Simulation summary

1. Ta3NbO10 (Pm), -3.6% biaxial strain in the (001) plane: PBE0@PBE theoretical bandgap 4.8 eV